Crystal & Case & Theory & Remark & Result \\
\hline
an isolated pair of neutral Ge and Pd atoms & lowest electronic state found, relative to the separate atoms & scalar-relativistic Hartree-Fock & not checked against measurements & two-body interaction energy at 0.7 Å separation 675.4 eV; two-body interaction energy at 0.8 Å separation 415.0 eV; two-body interaction energy at 0.9 Å separation 261.7 eV; two-body interaction energy at 1 Å separation 166.2 eV; two-body interaction energy at 1.1 Å separation 104.0 eV; two-body interaction energy at 1.2 Å separation 64.18 eV \\
SnO2 (P42/mnm) with Ti on 2.08% of the Sn sites (5.7×10²⁰ cm⁻³) & periodic array of neutral dopants, at the undoped r2SCAN lattice, no spin-orbit coupling & TASK on r2SCAN geometries & not checked against measurements & ratio of free-carrier concentration in the host bands to dopant concentration 0.00 \\
diamond cubic Si & Ru_i, charge +1, spin 1/2, about D2d symmetry, nucleus: Si with 4 Si at 2.35 to 2.36 Å, 4.53 Å from the atom with the most spin, mean of 4 alike & HSE06 & the isotropic part lacks core polarization & ²⁹Si HFC Axx (principal value of smallest magnitude) -16.4 MHz; ²⁹Si hyperfine parameter A2 (principal values ordered by magnitude) -17.0 MHz; ²⁹Si A-tensor eigenvalue of greatest magnitude -23.4 MHz \\
clean (110) facet of W & reaction SiMe2(C2H4CF3)(NMe2) → SiMe2(C2H4CF3)* + NMe2* (SiMe2(C2H4CF3)(NMe2) = (dimethylamino)dimethyl(3,3,3-trifluoropropyl)silane), 1.13 nm² cell & rev-vdW-DF2//r2SCAN+rVV10 & r2SCAN+rVV10 missed its lab check on barriers; a lower path may exist; crowded by its periodic images & barrier height measured from the adsorbed state 0.68 eV; transition-state level, with the zero of energy at the separated reactants -0.53 eV \\
MoF2 + H channel of gas-phase MoHF2 dissociation & - & ωB97M-V//ωB97X-D3(BJ) & not checked against measurements & 0 K bond dissociation energy 2.71 eV \\
a-InGaZnO4 & metal with a share of the trapped electrons at interstitial H (charge -1; with two electrons trapped on metals) & HSE06 ΔSCF on r2SCAN geometries & not checked against measurements; a learned potential made the glass; without the cell's charged background, about 0.2 eV higher per unit of positive charge; some sites may ionize in a larger cell; some sites aren't minima in HSE06; most sites include a lasting rearrangement of the glass; most sites are probably less stable than at charge +1 & In 3d BE shift vs. the defect-free film's In mean (average of 67 In sites) -0.54 eV; lowest shift in In 3d core-electron binding energy (ΔCEBE) among 67 indium sites, measured from the indium mean in the defect-free film -1.40 eV; In 3d core-level shift (CLS) from the mean In 3d BE of the defect-free film, maximum across the 67 sites that are In 0.36 eV; ΔEB(In 3d) relative to the In average in the defect-free film (mean of the 3 sites coordinated to 2 O) -0.51 eV; ΔEB(In 3d) relative to the In average in the defect-free film (mean of the 18 sites coordinated to 3 O) -0.39 eV; ΔEB(In 3d) relative to the In average in the defect-free film (mean of the 32 sites coordinated to 4 O) -0.61 eV \\
neutral F atom interacting with a neutral La atom in vacuum & lowest electronic state found, head-on collision, by centre-of-mass energy & scalar-relativistic r2SCAN & not checked against measurements; the basis may hold a barely bound electron too tightly & distance of closest approach at 3000 eV 0.3267 Å \\
a-InGaZnO (In:Ga:Zn = 1:3:6) & O atom (bonded to 1 In, 1 Ga and 2 Zn; to 1 In, 1 Ga and 1 Zn without the defect; 3.00 Å from the defect) at an O vacancy holding one H (charge -1; as H on metal; the missing O was bonded to 2 In, 1 Ga and 1 Zn; nearest metals In at 2.0 Å, Zn at 2.0 Å, Ga at 2.5 Å, In at 2.6 Å and Zn at 3.1 Å) & r2SCAN & such values missed their lab check; a learned potential made the glass; the structure isn't a minimum in HSE06; metals trap two of the electrons, and in HSE06 such forms are almost never as stable as charge +1; includes a lasting rearrangement of the glass & C_Q(¹⁷O) 2.82 MHz; ηQ 0.58 \\
unsupported (100) nanosheet comprising 6 cationic layers of orthorhombic Pca21-ZrO2 & polar axis c, with 3 H2O taken up on each face per 26 Å² cell & r2SCAN+rVV10 & not checked against measurements; some molecules are loosely bound and turn easily; sensitive to the arrangement of H & mean M–(μ_3-O) bond distance on the face with the higher vacuum energy level 2.14 Å; mean Bader charge qB of oxygen with 3 cation neighbours at the face where the vacuum level is higher -1.34 e; avg. bond length of OH bound to 1 cation (higher-E_vac face) 2.13 Å; mean q_Bader of OH bound to 1 cation (face with higher E_vac) -0.68 e; average bond length d of OH with 2 cation neighbors on the higher-vacuum-level side 2.16 Å; average Bader charge q(OH) at sites with 2 nearest-neighbour cations on the face of higher vacuum level -0.68 e \\
neutral Zr atom interacting with a neutral Bi atom in vacuum & lowest electronic state found, spin-unrestricted & scalar-relativistic MP2 & less sure, as one determinant describes the pair poorly; unlike r2SCAN's & net number of unpaired electrons at 1.8 Å 1 \\
the gas-phase dissociation TaCl3Br2 → TaCl2Br2 + Cl & - & ωB97M-V//ωB97X-D3(BJ) & not checked against measurements & 0 K bond dissociation energy 3.47 eV \\
dissociation of an adsorbed C6 chain into 2 adsorbed CCC fragments on the Mo(321) surface & chain-C6: a chain of bare carbon atoms & r2SCAN+rVV10//rev-vdW-DF2 & the same calculation in rev-vdW-DF2 missed its lab check & energy barrier for the surface reaction from the adsorbed initial state 0.98 eV \\